Calculated properties

amorphous In-Ga-O with In:Ga = 2:1, Ga atom (bonded to 5 O; to 6 O without the defect; 2.13 Å from the defect) at an O vacancy (charge +2; the missing O was bonded to 1 In and 2 Ga; nearest metals Ga at 2.1 Å, In at 2.4 Å, Ga at 2.6 Å, In at 3.3 Å and In at 3.3 Å) by r2SCAN (remark: not checked against measurements; a learned potential made the glass; without the cell's charged background, about 0.2 eV higher per unit of positive charge; with the core hole its sign may differ) -> initial-state Ga 1s binding-energy shift (relative to its element's mean in the defect-free film) 0.32 eV, initial-state Ga 1s binding-energy shift (relative to the same atom without the defect) 0.44 eV
*AlBr₂Cl → *AlBrCl + *Br on Al₃Ti(110) (Al-terminated) by harmonic transition-state theory on optB88-vdW//rev-vdW-DF2 (remark: the same calculation in rev-vdW-DF2 missed its lab check on barriers) -> log10 of the forward rate constant in s⁻¹ (200 °C) 11.0, log10 of the forward rate constant in s⁻¹ (300 °C) 11.3, log10 of the forward rate constant in s⁻¹ (400 °C) 11.5, log10 of the backward rate constant in s⁻¹ (300 °C, per site at unit coverages) 11.8, log10 of the reaction probability per collision from the gas (300 °C) 0.0
ZnO (P63mc) with Sn on 2.08% of the Zn sites (8.8×10²⁰ cm⁻³), periodic array of neutral dopants, at the undoped r2SCAN lattice, no spin-orbit coupling by TASK on r2SCAN geometries (remark: not checked against measurements) -> shift of the valence band edge on doping (aligned at the host's cores) -0.011 eV, spectral weight kept by the valence band edge 96 %, share of the valence band edge on Sn 0.1 %
wurtzite AlN with Sc on 25% of the cation sites, (0001) film at +3% biaxial strain, one quasi-random Al36Sc12N48 cell, single domain by PBEsol (remark: not checked against measurements) -> elastic constant C11 285 GPa, elastic constant C12 126 GPa, elastic constant C13 126 GPa, elastic constant C33 146 GPa, elastic constant C44 119 GPa
amorphous Al₂O₃ with 7.2×10¹⁴ OH/cm², reaction O-H* + HfCl4 → O-HfCl3* + HCl at a full inhibitor layer of butylphosphonic acid (bound by BuPO3H2 + OH* → PC4H10O3* + H2O; 5.4 per nm²), 1.11 nm² supercell by r2SCAN+rVV10 (remark: not checked against measurements; from a constrained structure, not a true saddle; one patch of a glass that a learned potential made; the reference layer relaxed to a lower form; the slab has a lower form) -> transition-state energy (relative to the separated reactants) 6.11 eV, activation barrier (from the adsorbed state) 6.52 eV, shift of the transition-state energy by the inhibitor (inhibited less uninhibited surface, each at its best site) 7.80 eV
decomposition of adsorbed AlH(N(CH₃)₂) to adsorbed Al(N(CH₃)₂) and an adsorbed hydrogen atom on the Al/Sc-terminated (111) surface of Al₃Sc by harmonic transition-state theory on RPBE//rev-vdW-DF2 -> log10 of the forward rate constant in s⁻¹ (200 °C) 12.1, log10 of the forward rate constant in s⁻¹ (300 °C) 12.5, log10 of the forward rate constant in s⁻¹ (400 °C) 12.8, log10 of the backward rate constant in s⁻¹ (300 °C, per site at unit coverages) 8.7
gas-phase negative ion formation via e⁻ + CoF(NH₂) → Co(NH₂)⁻ + F by PBE0-D3(BJ)//ωB97X-D3(BJ) (remark: not checked against measurements) -> thermochemical threshold energy at 0 K 4.42 eV
In atom inserted into amorphous Ta₄N₅, initially placed in the largest voids and relaxed, averaged over sites by RPBE on r2SCAN geometries (remark: the same calculation in r2SCAN missed its lab check; a learned potential made the glass; other atoms move most in some hops; the glass settled further at some sites; single hops understate the barrier to diffusion) -> barrier of the easiest single hop 1.55 eV, solution energy at the easiest hop's saddle (against bulk In) 3.57 eV
second intermediate in the aqueous cleavage of the Si-O bond of Si(CH3)(OH)2-OH (a cluster model of a low-k organosilicate) by HF2⁻, 3 further explicit waters, etchant at 1 mol/L, associative path; at this point: adduct by ωB97M-V/SMD//B3LYP-D4 -> Si-O Wiberg bond order (bond to the leaving group) 0.68, intrinsic atomic orbital charge on the central Si 1.83 e, intrinsic atomic orbital charge on the leaving O -0.89 e, Si-F Wiberg bond order (new bond) 0.49
dipolar dissociation (DD) channel e⁻ + BrNO → Br⁻ + [NO]⁺ + e⁻ (gas phase) by PBE0-D3(BJ)//ωB97X-D3(BJ) (remark: not checked against measurements) -> thermochemical threshold energy at 0 K 7.55 eV
dimolybdenum nitride (I4₁/amd), freestanding 0.8-nm-diameter nanowire oriented along the [100] direction, modeled as a periodic Mo₁₂N₆ cell of 18 atoms by r2SCAN -> share of the bulk's bonds lost in the ideal cut (bonds of up to 2.51 Å) 17 %, share of undercoordinated atoms in the ideal cut 67 %
YAlO₃ crystallized in a perovskite lattice, space group Pnma, zero stress, pseudocubic axes with a ≤ b ≤ c by LDA (remark: the same calculation in PBEsol on the r2SCAN+rVV10 structure missed its lab check) -> optical permittivity along a 4.05, optical permittivity along b 4.18, optical permittivity along c 4.18
Ir₃MgSi₇ (R-3c), r2SCAN-relaxed structure by PBEsol + Boltzmann transport with a constant mean free path (remark: the same calculation in r2SCAN missed its lab check) -> apparent carrier density from the size of the mean Hall coefficient at 295 K 0.837 ×10²² cm⁻³, Hall mobility at 295 K per nm of mean free path 2.79 cm²/(V s)
Sr₃Ge₂N₂ (P2₁/m), r2SCAN cell and atomic positions, with c > a > b by r2SCAN -> mean Fermi velocity 5.47 ×10⁵ m/s
palladium monosilicide (Pnma), Si randomly substituted for Pd, Pd-site fraction 12%, overall site fraction 6.2/100 by PBEsol (remark: a cell changed shape, which a film might not allow) -> shortest distance from Pd to the nearest Pd 2.75 Å, shortest distance from Pd to the nearest Si 2.37 Å, shortest distance from Si to the nearest Si 2.37 Å
4H-silicon carbide, zirconium on the carbon site (Zr_C), 4H, C(k) site, q = +1, 1 unpaired electron, off-center Zr, phonon-carrier scattering neglected, directionally averaged by PBEsol (partly with r2SCAN force constants) + T-matrix and Boltzmann transport (remark: the same calculation in r2SCAN missed its lab check on dopants that give free carriers; the defect's scattering is probably a little low; leaves out scattering by the defect's spin or reorientation; from a small supercell, whose images affect the defect strongly) -> lattice thermal conductivity at 300 K (1e17 defects/cm³) 420 W/(m K), lattice thermal conductivity at 300 K (1e18 defects/cm³) 384 W/(m K), lattice thermal conductivity at 300 K (1e19 defects/cm³) 266 W/(m K), lattice thermal conductivity at 300 K (1e20 defects/cm³) 123 W/(m K)
Rh(PF₃)₂/RhAl(110) with mixed Al/Rh termination by RPBE//rev-vdW-DF2 (remark: the same calculation in rev-vdW-DF2 missed its lab check) -> formation energy (against Rh(s), HF(g), PH3(g) and H2(g)) -3.72 eV
monoclinic P21/c Hf₀.₅Zr₀.₅O₂ doped with 25% Ge on the cation sites, zero pressure, one Hf₁₂Zr₁₂Ge₈O₆₄ SQS by PBEsol (remark: not checked against measurements; the monoclinic phase is strongly distorted) -> shortest edge of the pseudocubic cell 5.016 Å, middle edge of the pseudocubic cell 5.024 Å, longest edge of the pseudocubic cell 5.348 Å
V_Si near the fully strained Si₀.₇₅Ge₀.₂₅/Si(001) heterointerface, distance from interface 1 into Si₀.₇₅Ge₀.₂₅ = 4.8 Å, 4 bonds to Si by HSE06 (remark: one site in one model; a nearby site is lower; a lower state of another sort isn't counted; includes a wider rearrangement of the stack; this method missed its lab check; includes rebonding) -> vertical level above valence band of Si0.75Ge0.25 (charge -1 to -2) 0.98 eV, relaxation energy after the vertical transition (charge -1 to -2) 0.32 eV, vertical level above valence band of Si0.75Ge0.25 (charge -2 to -1) 0.45 eV, relaxation energy after the vertical transition (charge -2 to -1) 0.21 eV, mass-weighted displacement ΔQ between the charge states (-1/-2) 7.6 amu^½ Å
ZrO₂:Ti (Pca2₁, Ti on 6.25% of cation sites), (001)-oriented film at -3% biaxial strain, single Zr₃₀Ti₂O₆₄ special quasirandom structure by r2SCAN+rVV10 (remark: not checked against measurements) -> mean static permittivity (at fixed strain) 24.4, static permittivity normal to the film (at fixed strain) 27.4, mean optical permittivity 5.20, static permittivity along the long axis a (at fixed strain) 20.9, static permittivity along b (at fixed strain) 24.8, static permittivity along the polar axis c (at fixed strain) 27.4
w-AlN:Er with Er at 50% of cation sites, zero pressure, one Al₂₄Er₂₄N₄₈ SQS by LDA (remark: the same calculation in r2SCAN+rVV10 missed its lab check) -> optical permittivity perpendicular to c 5.94, optical permittivity along c 6.16
α-cristobalite SiO2(101) with 4.9 single silanols per nm², ordered monolayer of the aminosilane C12H29NSi (O-H* + R-SiMe2(NMe2) → O-SiMe2R* + HNMe2, R = octyl), 2.45 molecules per nm², 2 per cell by optB88-vdW on rev-vdW-DF2 geometries (remark: this kind of calculation missed its lab check; such changes were mostly too negative) -> change in work function on coating (the step in the vacuum level, with no band bending) -0.76 eV
gas-phase reaction SeH(NHtBu) → SeH(NH2) + Me2C=CH2 by transition-state theory on r2SCAN-D4//PBE0-D3(BJ) (remark: not checked against measurements) -> log10 of the high-pressure rate constant in s⁻¹ (200 °C) -11.7, log10 of the high-pressure rate constant in s⁻¹ (300 °C) -7.2, log10 of the high-pressure rate constant in s⁻¹ (400 °C) -4.1
wurtzite GaN (P63mc), Sn on Ga's site next to interstitial H, charge 0, Cs symmetry, local vibrational mode: the highest of 3, mainly a stretch of Sn-H by r2SCAN -> harmonic wavenumber 1717 cm-1, harmonic wavenumber (72-site cell, one k-point) 1713 cm-1, harmonic wavenumber (D in place of the defect's H) 1227 cm-1
(2×1)-reconstructed Si(100) surface with one Si–NH₂ and one Si–H per dimer, all Si–NH₂ on the same side of the row, In atom (bonded to 3 C, and to N of the surface) of intact adsorbed InMe3, surface concentration Γ = 0.85 nm⁻² by r2SCAN on r2SCAN+rVV10 geometries -> Bader charge of In (ground state) 1.25 e, Bader charge of In (with the core hole, counting its charge) 1.60 e, adsorbate's gain of Bader electrons with the core hole (which overstates the charge transfer) 0.15
isolated neutral Si–K atom pair, ΔE = E_pair − ΣE_atom, lowest electronic state identified by scalar-relativistic MP2 (remark: not checked against measurements) -> interaction energy (1 Å apart) 83.07 eV, interaction energy (1.1 Å apart) 55.06 eV, interaction energy (1.2 Å apart) 36.74 eV, interaction energy (1.3 Å apart) 24.67 eV, interaction energy (1.4 Å apart) 16.92 eV, interaction energy (1.5 Å apart) 11.85 eV
amorphous InGaZnO4, H atom (neighbours Zn at 1.75 Å (which has 4 O); nearest O at 2.52 and 2.56 Å) with the most spin in its sphere at interstitial H (charge 0; as H on metal; nearest metals Zn at 1.8 Å, Zn at 2.3 Å, In at 3.2 Å, Ga at 3.2 Å and In at 3.3 Å) by HSE06 on r2SCAN geometries (remark: a learned potential made the glass; the structure isn't a minimum in HSE06; this form is never the stable one in HSE06) -> net s spin on the atom (in its PAW sphere) 0.293 electrons
Mo(110) with half a monolayer of O adsorbed at three-fold hollows in a (2×1) pattern, Cl atom (in C3H7Cl2Si; bonded to Si; one of 2 alike) of reacted Si(nPr)Cl3 (split into C3H7Cl2Si (on O) and Cl (on Mo)), surface concentration Γ = 0.89 nm⁻² by r2SCAN on r2SCAN+rVV10 geometries (remark: other products may be lower) -> Bader charge of Cl (ground state) -0.75 e, Bader charge of Cl (with the core hole, counting its charge) -0.02 e, adsorbate's gain of Bader electrons with the core hole (which overstates the charge transfer) 0.35
dipolar dissociation (DD) channel e⁻ + AlI₂ → I⁻ + [AlI]⁺ + e⁻ (gas phase) by r2SCAN-D4//ωB97X-D3(BJ) (remark: not checked against measurements) -> thermochemical threshold energy at 0 K 7.49 eV
random hcp Ru0.833Pt0.167 alloy by r2SCAN -> lattice constant a 2.719 Å, lattice constant c 4.306 Å, mean Pt-Pt bond length 2.743 Å, mean Pt-Ru bond length 2.713 Å, mean Ru-Ru bond length 2.682 Å
gas-phase reaction IrHF5 → IrF4 + HF by CCSD(T)//PBE0-D3(BJ) (remark: not checked against measurements; a lower saddle may have been missed) -> activation enthalpy at 298 K (one step) 72.8 kJ/mol
lone Ir atom on unsupported monolayer 1H-MoS₂ with one S vacancy on the upper face, under 6% in-plane biaxial tension by HSE06+rVV10 on r2SCAN+rVV10 geometries (remark: not checked against measurements) -> barrier to pass through the sheet from where it lands (from above) 0.26 eV, barrier to pass through the sheet from where it lands (from below) 0.43 eV